Computed values

| Formula | Space group | Case | experiment | Functional | Result |
|---|---|---|---|---|---|
| Sr₃SSe₂ | Immm | - | - | r2SCAN+D3(BJ)+SOC | volume 29 Å³/atom |
| α-AgGaO₂ | R3̄m | uniaxially strained by -1% along [112̄0] | unstrained AgGaO2 (β, cristobalite structure, Pna21): band gap = 2.18 eV | GW (G0W0@HSE06) | theoretical smallest direct gap 3.808 eV |
| YV2Al4 | I4/mmm | - | - | GGA-PBEsol | elastic constant C33 241.9 GPa; elastic constant C44 93.01 GPa; Poisson's ratio (Hill average) 0.209; longitudinal speed of sound in a polycrystal 7.351 km/s; transverse speed of sound in a polycrystal 4.459 km/s; elastic Debye temperature 576.7 K |
| Al3P2As | I-4m2 | - | - | DFT-LDA | lowest optical phonon at the zone centre (negative if imaginary) 106.2 cm⁻¹ |
| Mg2BeHgZn2Te6 | C2 | - | - | r²SCAN | shortest distance from Te to its first shell of neighbours 2.476 Å; longest distance from Te to its first shell of neighbours 2.842 Å |
| Y₃CuSnS₇ (yttrium copper tin sulfide) | P6₃ | ε_biax = +1% in the (0001) plane | - | r2SCAN+D3(BJ)-ATM | mean electronic relative permittivity 7.038; long-wavelength refractive index (mean over directions) 2.653 |
| BeZn2S3 | P3m1 | - | - | GGA-PBEsol | elastic constant C13 48.96 GPa; elastic constant C33 168.5 GPa; elastic constant C44 35.77 GPa; Poisson's ratio (Hill average) 0.294; longitudinal speed of sound in a polycrystal 6.074 km/s; transverse speed of sound in a polycrystal 3.281 km/s |
| Pb₄GeSn₃ | P4̄3m | - | - | HSE | volume 37 Å³/atom |
| Hg₂As₃P | Pc | - | - | r²SCAN | hole mass (harmonic mean over directions) 0.511 m_e; highest zone-centre vibration of the computed cell 350.7 cm⁻¹; energy of mixing from HgP2 and HgAs2 in the Pna21 structure 20.01 meV/atom |
| ZnAl₃ intermetallic | Cmmm | - | - | HSE | volume 16 Å³/atom |
| Mg₂InSc₃Cu₆ intermetallic | Immm | - | - | GGA-PBEsol | bulk modulus 96 GPa |
| MgSc₂Ni intermetallic | P4/mmm | - | - | GGA-PBEsol | resistivity times mean free path, ρλ (mean over directions) 12.19 10⁻¹⁶ Ω m²; resistivity times mean free path, ρλ (in the basal plane) 11.87 10⁻¹⁶ Ω m²; resistivity times mean free path, ρλ (along c) 12.86 10⁻¹⁶ Ω m²; Poisson's ratio (Hill average) 0.296; longitudinal speed of sound in a polycrystal 5.295 km/s; transverse speed of sound in a polycrystal 2.849 km/s |